Relaxed structures from a DFT study of a Si vacancy near the interface of Si3N4 on Si(001)

They can include metastable forms and reference structures, such as a clean host or a free molecule. Learned potentials proposed many of the starting structures, and made any amorphous part.

A periodic cell (H18N72Si163), relaxed in r2SCAN:
253
Lattice="11.5491 0 0 0 11.5491 0 0.5542 0.4135 28.1478" pbc="T T T"
N 6.87 3.532 0.022
Si 6.58 8.953 0.033
N 11.414 5.035 0.081
N 6.568 10.642 0.115
H 0.108 6.002 0.264
N 4.048 3.951 0.444
N 4.167 0.243 0.557
Si 9.727 0.454 0.801
Si 9.937 4.551 0.971
Si 9.741 8.466 0.953
Si 2.491 3.469 1.131
Si 5.647 3.8 1.204
Si 2.559 11.528 1.222
Si 2.829 7.712 1.33
Si 5.652 11.416 1.401
Si 5.23 7.825 1.539
Si 9.979 2.358 2.224
Si 2.134 5.651 2.353
Si 9.783 6.375 2.377
Si 5.897 5.796 2.513
Si 9.648 10.189 2.483
Si 6 1.912 2.573
Si 2.176 9.634 2.564
Si 2.276 1.806 2.695
Si 5.726 9.672 2.921
Si 8.044 2.136 3.732
Si 0.189 6.021 3.718
Si 0.211 2.121 3.799
Si 7.889 6.019 3.782
Si 0.113 9.854 3.772
Si 3.978 5.743 3.894
Si 7.837 9.819 3.951
Si 4.154 1.905 4.054
Si 3.85 9.708 4.214
Si 7.941 4.043 5.138
Si 0.185 4.069 5.14
Si 0.176 0.189 5.207
Si 7.905 0.235 5.235
Si 0.175 7.893 5.156
Si 7.861 7.856 5.25
Si 4.056 3.894 5.31
Si 3.957 7.672 5.319
Si 4.014 0.091 5.493
Si 9.819 0.131 6.62
Si 2.076 3.983 6.584
Si 6.026 3.984 6.579
Si 9.829 4.001 6.56
Si 2.033 7.803 6.623
Si 5.936 7.795 6.607
Si 9.815 7.815 6.573
Si 6.019 0.139 6.693
Si 2.027 0.156 6.701
Si 2.056 2.098 8.009
Si 5.981 2.092 7.999
Si 9.813 2.078 7.972
Si 2.067 5.887 7.974
Si 5.971 5.887 7.972
Si 9.816 5.903 7.967
Si 2.081 9.718 7.991
Si 5.974 9.706 7.988
Si 9.811 9.718 7.979
Si 4.023 2.083 9.33
Si 4.017 5.9 9.309
Si 7.88 5.891 9.339
Si 4.028 9.711 9.332
Si 7.889 2.059 9.368
Si 11.714 2.076 9.387
Si 11.728 5.876 9.358
Si 0.184 9.683 9.372
Si 7.879 9.675 9.365
Si 4.026 11.656 10.64
Si 4.018 4.007 10.701
Si 7.883 3.997 10.734
Si 4.023 7.782 10.732
Si 7.842 11.632 10.677
Si 11.747 11.642 10.672
Si 11.747 4 10.761
Si 7.859 7.76 10.774
Si 11.747 7.757 10.773
Si 2.138 11.644 12.029
Si 9.798 11.612 11.966
Si 2.143 4.002 12.128
Si 5.926 3.992 12.074
Si 9.816 4.014 12.087
Si 9.802 7.729 12.112
Si 5.898 11.615 12.052
Si 5.908 7.747 12.161
Si 2.137 7.754 12.167
Si 5.874 2.029 13.348
Si 9.815 2.003 13.255
Si 9.775 9.709 13.345
Si 2.165 2.017 13.382
Si 2.108 9.744 13.436
Si 5.863 9.703 13.484
Si 2.2 5.85 13.641
Si 5.914 5.819 13.592
Si 9.83 5.86 13.585
Si 7.871 1.967 14.521
Si 11.726 1.968 14.588
Si 7.874 9.678 14.704
Si 11.678 9.745 14.699
Si 4.031 2.042 14.837
Si 7.862 5.787 14.931
Si 3.937 9.72 14.941
Si 11.792 5.855 14.973
Si 4.094 5.777 15.18
Si 7.866 11.68 15.921
Si 11.63 11.683 16.022
Si 7.895 3.686 16.067
Si 11.726 3.739 16.084
Si 7.956 7.808 16.148
Si 0.332 7.932 16.171
Si 4.005 11.714 16.233
Si 4.289 7.861 16.426
Si 4.021 3.686 16.579
H 9.731 9.778 17.107
Si 9.683 0.643 17.303
Si 9.814 3.12 17.288
Si 9.852 8.3 17.348
Si 6.077 11.654 17.417
Si 1.948 11.762 17.434
Si 6.205 3.171 17.634
Si 6.228 8.464 17.552
Si 1.813 3.283 17.715
Si 1.912 8.541 17.844
N 3.46 7.753 18.032
N 6.244 10.102 18.204
N 1.96 10.267 18.346
N 6.324 1.521 18.461
N 1.583 1.641 18.479
N 9.825 4.015 18.854
N 6.688 4.309 18.909
N 1.354 4.553 18.877
N 5.988 7.391 18.899
H 6.942 10.13 18.962
N 4.088 5.21 19.341
Si 4.394 6.942 19.328
H 6.778 6.896 19.287
Si 9.873 11.166 19.45
N 11.08 9.912 19.591
Si 8.251 4.068 19.654
Si 11.354 4.303 19.727
H 11.041 7.298 19.728
Si 0.952 7.631 19.68
Si 9.794 8.7 19.672
Si 1.18 10.268 19.905
Si 0.735 1.43 20.046
Si 5.396 4.347 20.127
Si 2.519 5.041 20.111
N 8.684 10.091 20.144
N 10.623 0.917 20.221
Si 6.434 1.71 20.208
H 9.998 1.701 20.377
N 7.851 2.626 20.611
N 0.488 2.985 20.627
N 1.836 6.516 20.569
N 5.123 2.754 20.668
N 1.618 8.898 20.702
H 4.009 10.367 20.853
N 1.544 11.656 20.865
N 9.173 7.776 21.023
N 8.408 5.057 21.07
N 4.223 7.271 21.108
H 6.075 8.693 21.085
N 10.983 5.145 21.241
N 5.997 0.605 21.499
Si 2.649 7.814 21.451
N 5.787 5.155 21.609
H 6.55 5.818 21.582
Si 8.291 9.237 21.627
N 3.059 4.506 21.713
Si 9.583 6.178 21.682
N 6.573 9.253 21.776
N 3.975 10.471 21.869
Si 8.311 3.606 21.984
Si 11.26 3.552 22.021
Si 4.904 1.851 22.136
Si 4.3 5.778 22.155
Si 2.654 11.559 22.237
N 3.19 1.658 22.332
Si 5.684 10.627 22.298
N 9.808 2.825 22.371
H 11.605 8.842 22.501
Si 2.518 3.204 22.756
H 11.035 11.585 22.788
N 11.318 8.004 23
N 2.467 8.058 23.075
N 0.843 3.1 23.179
N 8.959 9.556 23.239
N 9.323 6.423 23.423
N 8.001 3.825 23.698
N 8.242 0.969 23.847
N 5.462 2.071 23.796
Si 9.836 8.103 23.814
N 2.117 10.87 23.79
N 10.905 11.532 23.798
Si 9.129 2.438 23.888
N 4.25 5.987 23.872
Si 1.127 7.455 23.876
N 6.055 10.87 24.002
N 1.368 5.815 24.059
H 4.468 7.947 24.224
Si 9.239 11.099 24.173
N 3.113 3.586 24.304
Si 2.693 9.263 24.265
Si 6.606 0.921 24.437
H 0.616 5.31 24.52
Si 8.412 5.335 24.476
Si 2.847 5.249 24.709
N 4.325 8.854 24.661
Si 12.015 2.779 24.802
Si 0.814 11.562 24.76
N 7.067 6.317 24.873
N 10.31 2.53 25.047
Si 4.472 2.83 25.031
Si 5.512 5.667 24.989
N 1.418 8.464 25.269
Si 5.572 9.8 25.275
N 1.315 1.514 25.502
N 10.121 8.418 25.536
N 5.247 4.167 25.763
N 11.969 4.112 25.876
N 8.824 10.856 25.85
N 9.129 4.883 26.008
N 11.908 10.735 26.134
N 6.596 1.037 26.184
Si 10.335 3.732 26.236
Si 11.688 9.054 26.233
N 3.937 1.763 26.284
N 7.002 8.855 26.272
Si 8.841 9.24 26.341
Si 6.787 7.09 26.43
N 2.829 5.359 26.456
N 5.206 6.543 26.545
N 4.762 10.606 26.51
Si 2.32 1.737 26.917
Si 8.015 0.402 27.028
Si 5.047 0.665 26.981
Si 4.457 5.084 27.048
H 4.049 10.067 26.983
Si 1.434 4.597 27.138
H 10.305 3.254 27.617
Si 8.594 5.084 27.674
N 7.804 6.587 27.677
Si 12.015 11.085 27.813
N 9.05 1.334 27.904
N 2.071 3.2 27.918
H 3 8.294 28.045
N 11.626 9.252 28.006
N 2.052 11.902 27.974
H 7.769 2.979 28.119
H 8.398 7.314 28.066
N 8.864 9.006 28.051

A periodic cell (H36N144Si325), relaxed in HSE06:
505
Lattice="11.5491 11.5491 0 -11.5491 11.5491 0 0.5542 0.4135 28.1478" pbc="T T T"
Si -4.983 8.944 0.026
Si 6.559 8.95 0.035
N -4.698 15.086 0.015
N 6.863 15.081 0.042
N -0.145 5.032 0.082
N -5.01 10.631 0.105
N 6.562 10.636 0.137
N -0.148 16.565 0.133
H 0.05 6.017 0.217
H 0.073 17.541 0.283
N -7.52 15.513 0.424
N -7.399 11.808 0.542
N 4.044 15.505 0.487
N 4.156 11.764 0.587
Si -1.846 11.971 0.829
Si 9.707 12.017 0.809
Si -1.618 4.539 0.964
Si -1.827 8.434 0.963
Si -1.637 16.1 0.998
Si -1.827 20.035 0.954
Si 2.475 3.489 1.116
Si -9.005 11.547 1.209
Si 2.49 15.024 1.169
Si -5.926 15.357 1.191
Si 5.646 15.351 1.227
Si 2.553 11.517 1.261
Si 2.824 19.268 1.344
Si 2.82 7.72 1.351
Si -5.919 11.416 1.386
Si 5.644 11.407 1.423
Si -6.328 7.827 1.55
Si 5.215 7.83 1.557
Si -1.582 2.366 2.225
Si -1.587 13.899 2.227
Si 2.121 5.657 2.348
Si -1.786 6.359 2.377
Si 2.127 17.21 2.363
Si -1.775 17.941 2.382
Si -5.659 5.802 2.522
Si -1.919 10.168 2.49
Si 9.631 10.205 2.485
Si -5.665 17.348 2.509
Si 2.166 9.628 2.594
Si -9.384 9.651 2.557
Si -5.565 13.466 2.556
Si 5.991 13.459 2.585
Si -9.281 13.373 2.681
Si 2.275 13.355 2.719
Si -5.838 9.682 2.917
Si 5.716 9.669 2.94
Si 0.177 6.029 3.709
Si -3.522 13.693 3.72
Si 8.035 13.693 3.732
Si 0.182 17.59 3.715
Si 0.206 2.135 3.788
Si -3.673 6.025 3.785
Si 0.099 9.861 3.778
Si 0.202 13.683 3.798
Si -3.673 17.583 3.776
Si 0.103 21.42 3.762
Si 3.966 5.753 3.886
Si 3.97 17.306 3.897
Si -3.731 9.825 3.952
Si 7.827 9.829 3.956
Si -7.406 13.468 4.041
Si 4.15 13.463 4.072
Si -7.713 9.726 4.208
Si 3.841 9.711 4.231
Si -3.626 4.052 5.131
Si 0.177 4.082 5.127
Si 0.169 7.899 5.15
Si -3.615 15.604 5.121
Si 0.183 15.639 5.128
Si 0.166 19.464 5.147
Si 0.167 0.206 5.194
Si -3.696 7.866 5.245
Si 7.85 7.866 5.247
Si -3.653 11.797 5.221
Si 0.167 11.753 5.202
Si 7.892 11.796 5.23
Si 3.951 7.673 5.323
Si -7.501 15.456 5.3
Si 4.048 15.459 5.314
Si 3.948 19.24 5.311
Si 4.002 11.645 5.498
Si -7.544 11.659 5.482
Si -1.732 4.015 6.536
Si -1.72 15.577 6.534
Si 2.068 4.002 6.569
Si -5.621 7.817 6.594
Si -1.739 7.83 6.558
Si 2.026 7.813 6.622
Si 5.93 7.806 6.607
Si -1.739 11.702 6.603
Si 9.807 11.696 6.603
Si 6.017 15.548 6.577
Si -5.526 15.551 6.559
Si 2.067 15.553 6.581
Si -1.744 19.384 6.56
Si 2.025 19.377 6.613
Si -9.531 11.728 6.684
Si -5.535 11.71 6.673
Si 2.015 11.72 6.699
Si 6.006 11.693 6.683
Si -1.759 2.098 7.941
Si -1.738 5.914 7.94
Si -1.728 13.662 7.935
Si -1.742 17.473 7.947
Si 2.046 2.121 7.991
Si -5.579 5.912 7.957
Si 2.063 5.897 7.971
Si -5.573 9.733 7.967
Si -1.733 9.74 7.955
Si 2.074 9.732 7.985
Si 5.965 9.72 7.983
Si 5.958 13.645 7.979
Si -5.564 13.663 7.976
Si 2.045 13.666 8.003
Si -5.576 17.444 7.963
Si 2.059 17.463 7.965
Si -1.754 21.289 7.963
Si 2.072 21.295 7.975
Si 0.137 2.109 9.345
Si -3.664 5.913 9.312
Si 0.163 5.889 9.338
Si 4.023 5.904 9.295
Si -7.521 9.746 9.302
Si -3.659 9.712 9.33
Si 4.021 9.722 9.325
Si 4.01 13.65 9.32
Si 7.863 13.608 9.333
Si -7.526 13.658 9.296
Si -3.638 13.665 9.323
Si -3.666 17.463 9.33
Si 0.162 17.455 9.337
Si 4.019 17.486 9.287
Si 0.167 21.265 9.347
Si 0.176 9.701 9.362
Si 7.869 9.696 9.357
Si 0.151 13.643 9.373
Si -7.514 11.693 10.606
Si -3.646 11.697 10.606
Si 4.014 11.672 10.63
Si 11.715 11.688 10.625
Si 0.168 4.013 10.737
Si 4.023 4.011 10.689
Si -3.66 7.796 10.731
Si 4.024 7.784 10.714
Si 0.195 11.662 10.664
Si 7.833 11.65 10.672
Si 7.846 15.545 10.672
Si -3.666 15.576 10.729
Si 0.171 15.576 10.733
Si 4.009 15.592 10.67
Si 0.177 19.341 10.745
Si 4.034 19.376 10.703
Si 0.184 7.767 10.751
Si -3.7 19.332 10.763
Si -5.576 11.72 11.938
Si -1.795 3.992 12.02
Si -1.74 11.623 11.973
Si 5.885 11.641 12.042
Si 9.792 11.629 11.961
Si -9.438 11.71 11.951
Si 2.13 11.654 12.021
Si 5.913 15.591 12.042
Si 2.129 4.015 12.082
Si 2.128 7.734 12.12
Si -5.6 7.816 12.1
Si -1.747 7.754 12.11
Si -5.618 15.577 12.079
Si -1.738 15.583 12.09
Si 2.121 15.605 12.069
Si -1.761 19.313 12.102
Si 2.127 19.359 12.108
Si 5.904 7.758 12.152
Si -5.522 9.837 13.322
Si -5.631 13.608 13.343
Si -1.726 13.566 13.265
Si 2.167 13.629 13.316
Si 5.877 13.626 13.317
Si 9.804 13.566 13.25
Si 2.086 21.373 13.332
Si -1.724 9.73 13.384
Si 2.096 9.71 13.385
Si 9.787 9.735 13.356
Si -9.392 13.596 13.35
Si -1.808 5.817 13.493
Si 5.861 9.718 13.463
Si 5.918 17.446 13.54
Si 2.142 5.834 13.6
Si 5.872 5.846 13.615
Si -1.753 17.443 13.57
Si 2.151 17.459 13.572
Si 7.853 13.546 14.515
Si 0.178 1.968 14.575
Si -7.48 9.988 14.57
Si -3.646 13.5 14.563
Si 0.216 13.528 14.566
Si 0.186 9.559 14.735
Si -3.623 9.709 14.742
Si 7.861 9.71 14.693
Si 0.161 21.303 14.707
Si 0.119 5.777 14.817
Si -7.507 13.677 14.79
Si 4.017 13.67 14.783
Si -3.719 5.839 14.927
Si 3.914 9.671 14.882
Si -3.71 17.346 14.938
Si 0.212 17.488 14.936
Si 4.059 17.493 15.05
Si 4.009 5.829 15.185
Si 0.413 11.603 15.901
Si 7.754 11.713 15.916
Si -7.381 8.204 15.982
Si -3.506 11.685 16.012
Si 11.63 11.694 16.014
Si 0.154 15.361 16.033
Si 0.169 3.739 16.057
Si 0.447 7.664 16.108
Si 7.892 7.837 16.133
Si 3.795 11.704 16.054
Si -7.473 11.783 16.13
Si -3.644 15.227 16.093
Si 7.87 15.27 16.061
Si -3.663 7.842 16.224
Si 0.34 19.515 16.236
Si 4.094 7.877 16.497
Si 4.068 15.419 16.466
Si -7.536 15.289 16.562
N 2.086 11.796 16.658
H 9.664 9.794 17.11
H -1.603 9.656 17.188
Si -1.75 3.133 17.266
Si -1.582 8.144 17.296
Si 9.636 12.209 17.26
Si -1.698 14.654 17.302
Si -1.729 19.857 17.308
Si -5.421 11.674 17.407
Si 5.889 11.694 17.393
Si -9.539 11.785 17.38
Si -1.55 12.157 17.352
Si 2.391 20.229 17.393
Si -5.581 8.504 17.469
Si 6.12 8.489 17.516
Si -5.358 14.736 17.649
Si 6.172 14.77 17.637
Si 1.903 15.175 17.586
Si 1.825 3.315 17.707
Si 1.709 12.826 17.929
N 3.458 7.666 18.151
H 0.84 8.456 18.206
N -5.417 10.106 18.183
N 6.134 10.14 18.159
N -9.426 10.247 18.247
N 1.633 1.646 18.444
N -5.235 13.086 18.474
N 6.204 13.106 18.451
N 2.778 18.988 18.559
N -5.884 7.367 18.749
N -1.736 4.008 18.841
H -5.169 6.65 18.825
N 1.347 4.583 18.87
N 6.054 7.434 18.906
Si 1.996 8.016 18.946
H -4.663 10.049 18.881
H 6.854 10.185 18.887
N -1.745 15.524 18.874
N -4.881 15.854 18.939
N 6.648 15.887 18.936
H 0.052 18.764 18.896
N 1.331 16.067 19.005
H 6.886 6.968 19.229
N 1.138 12.023 19.248
N 4.093 5.229 19.353
Si 4.504 6.923 19.374
Si 9.935 11.159 19.374
N 4.014 16.664 19.447
Si 4.187 18.399 19.42
N -0.402 21.451 19.433
Si -3.307 4.072 19.648
Si -1.673 8.633 19.631
Si -1.638 11.093 19.565
Si 1.364 18.914 19.552
Si -1.707 20.276 19.617
Si -0.188 4.296 19.7
Si -3.32 15.611 19.682
N -0.389 9.855 19.77
Si -0.239 15.744 19.767
Si 1.258 21.724 19.779
Si 0.78 1.392 20
N -2.859 9.946 20.006
Si 2.462 5.239 20.055
N 2.358 9.3 20.116
N 8.768 10.083 20.111
Si 1.153 10.463 20.148
N 1.847 6.864 20.24
N 10.674 12.433 20.178
Si -5.139 13.279 20.222
Si 6.395 13.262 20.213
Si -6.188 15.892 20.154
Si 5.377 15.869 20.191
H 10.056 13.218 20.344
Si 2.481 16.488 20.293
N 1.654 20.315 20.549
N 0.486 2.95 20.585
N 7.819 14.18 20.588
N -1.263 12.258 20.728
Si 0.386 12.718 20.67
N -3.728 14.196 20.663
N -6.456 14.304 20.685
N 5.094 14.282 20.718
N 0.384 14.392 20.687
N -9.954 11.573 20.779
N 1.747 17.92 20.838
H -7.544 10.342 20.874
H -1.926 13.007 20.907
N -2.291 7.729 20.991
H -5.446 8.737 21.004
H 6.159 8.798 20.989
N -2.245 19.334 20.99
N -3.123 5.042 21.068
N 4.229 7.298 21.131
H 3.88 10.35 21.059
N -3.162 16.632 21.082
N -0.532 5.129 21.22
N -0.591 16.636 21.247
N 4.164 18.741 21.193
Si 2.693 8.042 21.286
N -5.565 12.157 21.496
N 5.998 12.156 21.521
Si 2.592 19.31 21.535
H -5.019 5.815 21.6
Si -3.222 9.188 21.564
Si 8.362 9.254 21.6
N 1.241 11.47 21.584
N -5.821 16.703 21.636
H -5.041 17.345 21.624
N 2.931 4.655 21.672
Si -1.932 6.152 21.674
N -4.945 9.263 21.717
N 6.636 9.293 21.739
N 5.79 16.678 21.661
Si -1.949 17.727 21.681
N 3.089 15.96 21.835
N -7.563 10.475 21.885
Si -0.301 3.516 21.974
Si 8.305 15.142 21.971
Si -3.277 15.196 22.025
Si 4.242 5.835 22.142
N 3.993 10.52 22.059
Si -6.675 13.383 22.137
Si -0.318 15.113 22.083
Si -8.903 11.559 22.204
Si 4.897 13.379 22.185
Si 4.296 17.28 22.224
N -1.755 2.794 22.342
Si -5.846 10.62 22.289
Si 5.722 10.633 22.337
N -8.399 13.232 22.282
N 3.186 13.187 22.419
N -1.783 14.431 22.438
H -0.064 8.868 22.483
H 0.054 20.308 22.469
Si 2.667 11.546 22.554
Si 2.484 3.259 22.681
H 11.015 11.586 22.795
N 2.33 8.286 22.904
H -0.419 11.426 22.901
Si 2.51 14.708 22.872
N -0.288 8.005 22.962
N -0.231 19.525 23.045
N 0.829 3.122 23.147
N 2.421 19.671 23.117
N -2.591 9.553 23.196
N 8.983 9.565 23.227
N 0.819 14.636 23.233
N -2.245 6.41 23.415
N -2.259 17.986 23.415
N -3.601 15.394 23.735
N 8.007 15.363 23.683
Si 1.108 7.507 23.776
Si -1.749 8.093 23.805
N -9.449 10.909 23.782
N 10.889 11.556 23.804
N -6.119 13.589 23.792
N 5.447 13.597 23.848
Si -1.721 19.658 23.821
N 4.21 6.051 23.862
N -0.633 11.488 23.894
N -3.314 12.523 23.863
N 8.236 12.522 23.878
Si -2.466 14.01 23.936
Si 9.133 13.984 23.877
N 4.228 17.51 23.93
Si 1.121 19.02 23.943
N 1.388 5.874 23.989
N -5.478 10.847 23.995
N 6.094 10.842 24.039
N 2.222 10.921 24.108
N 1.373 17.38 24.137
N 3.114 3.618 24.226
H 4.456 7.931 24.209
Si -2.317 11.089 24.175
Si 9.233 11.103 24.189
Si 2.686 9.271 24.305
H 4.419 19.509 24.255
Si 2.67 20.865 24.296
H 0.61 5.381 24.417
Si -4.955 12.456 24.437
N 3.071 15.103 24.418
Si -3.15 5.323 24.471
Si 6.605 12.455 24.479
Si -3.164 16.909 24.488
H 0.617 16.879 24.595
Si 2.83 5.272 24.679
N 4.309 8.827 24.665
N -7.251 8.871 24.685
Si 0.472 2.818 24.773
Si -10.75 11.6 24.757
Si 2.837 16.782 24.782
N -4.5 6.291 24.891
Si 0.794 11.553 24.896
Si 0.432 14.327 24.864
N -4.509 17.887 24.881
N -1.228 2.561 25.022
Si 5.477 5.701 24.973
Si -7.105 14.392 24.998
Si 5.498 17.192 25.034
N -1.276 14.105 25.084
Si 4.458 14.349 25.1
N 1.391 8.444 25.224
Si -5.983 9.801 25.28
Si 5.56 9.775 25.291
N 1.407 20.056 25.31
N 1.308 1.553 25.491
N -1.45 8.412 25.526
N -1.444 19.982 25.541
N 1.251 13.07 25.605
N -6.339 15.738 25.721
N 0.417 4.162 25.832
N -2.766 10.84 25.841
N 5.227 15.698 25.812
N 8.807 10.853 25.863
N 0.397 15.669 25.925
N -2.437 4.876 26.008
N -2.434 16.476 26.018
N 0.337 22.327 26.134
Si -1.207 3.752 26.218
Si 0.127 9.014 26.244
N 0.323 10.695 26.227
N -4.965 12.592 26.181
N 6.575 12.571 26.218
Si 0.111 20.649 26.241
N -4.565 8.843 26.279
N 6.986 8.85 26.287
Si -2.723 9.233 26.343
N -7.628 13.339 26.271
N 3.915 13.274 26.335
Si -1.245 15.312 26.266
N 2.809 5.365 26.426
Si -4.769 7.078 26.443
Si 6.761 7.089 26.444
Si 8.819 9.239 26.352
N 5.178 6.549 26.54
N -6.799 10.628 26.495
N 4.764 10.567 26.541
N 2.817 16.91 26.523
N 5.203 18.075 26.574
Si -9.243 13.311 26.91
Si 4.431 5.085 27.024
H 4.024 10.043 26.983
H -7.509 10.09 26.969
Si -3.551 11.936 27.027
Si -6.517 12.235 26.968
Si 5.034 12.176 27.015
Si 2.3 13.273 26.984
Si 1.419 4.614 27.116
Si 8.002 11.947 27.051
Si 4.446 16.626 27.093
Si 1.422 16.133 27.19
H -1.205 3.25 27.596
H -1.328 14.807 27.638
Si -2.966 5.075 27.674
N -3.748 6.582 27.688
Si -2.977 16.648 27.688
N -3.785 18.14 27.703
Si 0.444 22.668 27.815
N 2.055 3.224 27.904
Si 0.457 11.027 27.892
N -2.5 12.843 27.91
N 9.035 12.891 27.91
N 0.079 9.173 28.036
N -9.517 11.93 27.968
N 2.031 11.883 28.032
N 2.069 14.743 27.966
N 0.047 20.845 28.004
H -3.148 7.31 28.063
H 3 8.314 28.068
N -2.697 9 28.05
N 8.843 8.997 28.056
H -3.805 14.535 28.111
H 7.758 14.528 28.136
H -3.183 18.872 28.07
H 2.998 19.845 28.06
